First-principles data

MACE-MPA-0 (machine-learned potential) predicts that O substituting for P (site 2 of 2) in Sr8AuP5 (I-4) (1 in 10) has a substitutional energy of -2.2 eV. AM05 predicts that Br at the Sb position in cubic aluminium antimonide (on 1 of 16 sublattice sites) (remark: doubtful: it includes the strain energy of another functional's geometry) has a substitutional energy of 1.7 eV. HSE predicts that Li at the Pd position in Al$_3$PdZr$_2$ (P6$_3$/mmc, no. 194) (on 1 of 6 sublattice sites) has a substitutional energy of 2.1 eV. MS-B86bl predicts that Cr substituting for Mn in Yb2MnSe4 (I41/amd) (1 in 4) (remark: doubtful: it includes the strain energy of another functional's geometry) has a substitutional energy of 1.6 eV. optPBE-vdW predicts that Te at the Se position (3-fold site) in Chevrel-phase Mo$_6$Se$_8$Sr (on 1 of 16 sublattice sites) (remark: doubtful: it includes the strain energy of another functional's geometry) has a substitutional energy of 1.0 eV. HSE predicts that Bi at the Se position (site 1 of 5) in ordered GeS$_{0.125}$Se$_{0.875}$ (Cm, no. 8) (on 1 of 14 sublattice sites) (remark: doubtful: it includes the strain energy of another functional's geometry) has a substitutional energy of 2.1 eV. GGA-PBEsol predicts that Be at the Cu position in chalcopyrite copper thiogallate (I$\bar{4}$2d, no. 122) (on 1 of 8 sublattice sites) has a substitutional energy of 0.4 eV. HSE gives Sb at the Sn position in In$_7$Sn$_2$ (P$\bar{3}$1m, no. 162) (on 1 of 6 sublattice sites) (remark: doubtful: it includes the strain energy of another functional's geometry) a substitutional energy of 0.1 eV. r²SCAN gives Ga substituting for Al in CoNiCuAl (F-43m) (1 in 8) a substitutional energy of 0.5 eV. GGA-PBEsol gives Ca at the Pt position (site 1 of 3) in platinous sulfide (P4$_2$/m, no. 84) (on 1 of 16 sublattice sites) a substitutional energy of -1.7 eV. PET-OMat-S (machine-learned potential) gives Au at the Pd position (12-fold site) in As$_2$Pd$_7$Zr (Fmmm, no. 69) (on 1 of 21 sublattice sites) a substitutional energy of 0.7 eV. HSE gives Cu at the Co position in CoRuV$_6$ (Pm$\bar{3}$, no. 200) (on 1 of 4 sublattice sites) a substitutional energy of 0.3 eV.